{"formula": "PbS", "case": "two-dimensional (2D) nanosheet", "xc": "DFT-HSE06", "remark": "doubtful", "conduction band minimum below the vacuum level [eV]": 4.60}
{"formula": "GeS", "case": "two-dimensional (2D) nanosheet, in-plane uniaxial ε = -0.8%, ⊥ shortest lattice translation", "xc": "DFT-PBEsol", "conduction band minimum below the vacuum level [eV]": 3.30}
{"formula": "HfSTe", "case": "two-dimensional (2D) nanosheet, isotropic in-plane strain of +1.2%", "xc": "DFT-r2SCAN", "remark": "doubtful", "conduction band minimum below the vacuum level [eV]": 4.60}
{"formula": "BiSb3Te6", "case": "sheet, +1% biaxial strain in its plane", "xc": "DFT-PBE", "conduction band minimum below the vacuum level [eV]": 4.54}